Calculated properties

At the DFT-PBEsol level, substitutional Pd (Al site) at the 1/2⟨110⟩ dislocation of 60° character in Al (Fm3̄m) (slip vector 1/2⟨110⟩ on (111), line sense along ⟨110⟩, one defect per 8.5 Å of dislocation length) shows a Pd nearest-neighbour distance at the dislocation core of 2.65 Å, a net charge of Pd at the dislocation core from Löwdin population analysis of 0.50 e, a lowest-energy site to core center distance of 2.8 Å and an excess Voronoi volume of its most stable site in the clean dislocation core of -2.3 %.

According to DFT-r2SCAN, Pd_Si at the 30° Shockley partial in Si (Fd3̄m) (Burgers vector 1/6⟨112⟩, line along ⟨110⟩, glide plane (111), core structure: glide set, with its core atoms paired along the line, one defect per 15.4 Å of line) has a nearest-neighbour distance of Pd in the bulk, charge state 0 of 2.34 Å, a Löwdin atomic charge on Pd in the bulk (q = 0) of 0.38 e and a ΔV_rel (bulk, q = 0) of -2.1 Å³.